Computed values

compound, symmetry, system, method, result
Ti8Pt, I4/mmm, on the lattice of Hf8Pt, DFT-r2SCAN, density of states within about 0.2 eV of the Fermi level 2.142 states/eV per atom
TiSe3, #63, with the lattice vectors of TiS3, HSE06+D3(BJ), computed band gap 0.0 eV
FePt3Ni12, #123, under 8 GPa pressure, DFT-r2SCAN, density of states within about 0.4 eV of the Fermi level 0.999 states/eV per atom; spin polarisation near the Fermi level -67.44 %; largest spin moment on one atom 3.098 μB
ZrRuCoGe, #216, -, HSEsol, density of states within about 0.2 eV of the Fermi level 0.240 states/eV per atom; spin polarisation near the Fermi level 99.43 %; largest spin moment on one atom 1.491 μB